## Zn diffusion along the Σ13 (320)[001] symmetric tilt grain boundary in fcc Cu
RPBE results
remark: the same calculation in r2SCAN missed its lab check
relative stability of substitutional Zn (energy above the lowest-energy Zn state there): 0.00 eV
relative energy of the substitutional Zn–vacancy pair on Cu sites, referenced to the most stable Zn state there: 0.18 eV
relative stability of the Zn interstitial/interstitialcy (energy above the lowest-energy Zn state there): 0.25 eV